First-principles data

tetragonal Ca2Ni6P5 [No. 139] | PBEsol | electronic density of states near the Fermi level (within about 0.4 eV) 0.548 states/eV per atom
monoclinic ordered PbSe0.75Te0.25 [No. 12], +1.5% biaxial strain in (100), no Poisson relaxation | PBE (remark: doubtful: the gap is so narrow that the bands may be inverted) | hole effective mass (harmonic mean over directions) 0.099 m_0
orthorhombic ordered In0.5Ga0.5S [No. 31], lattice fixed to that of InGaSe2 | PBEsol | calculated band gap Eg 1.31 eV
hexagonal MoAl5 [No. 182] | LDA | electronic density of states near the Fermi level (within about 0.4 eV) 0.194 states/eV per atom
hexagonal InGaSe3 [No. 194] | MACE-MPA-0 (machine-learned potential) | cell volume per atom 25.6 Å3/atom
monoclinic Pb2TeO5 [No. 15] | HSE06@PBE | calculated band gap Eg 3.18 eV
tetragonal SnSrTi2O6 [No. 99] | PBEsol | formation energy -2.81 eV per atom
antifluorite potassium telluride | LDA | bulk modulus B 17 GPa